SrBi2O6 in P-31m / r²SCAN+U / density 6.92 g/cm³ / energy above competing phases 11 meV/atom